Computed values

SbOBr in Pnma | DFT-HSE06 | calculated direct gap Eg^dir: 2.62 eV